Computed values

r2SCAN+rVV10 gives the reaction RuCpEt(CO)2 → Ru(C5H5)(CO)2* + Et* (opening one of the surface's Si-Si bonds; RuCpEt(CO)2 = dicarbonyl(cyclopentadienyl)(ethyl)ruthenium) on H-passivated Si(100)-2×1 with each dimer atom bonded to one H (slab cell with a surface area of 1.18 nm²) a Ru–Si separation at the saddle point for the bond that forms of 4.14 Å, a C–Si separation at the saddle point for the bond that forms of 2.01 Å, a d_TS(Ru–C) of the bond cleaved in the reaction of 2.65 Å, an interatomic Si–Si distance at the TS for a bond that breaks of 3.04 Å and a TS imaginary frequency (lower bound) of 91 cm^-1.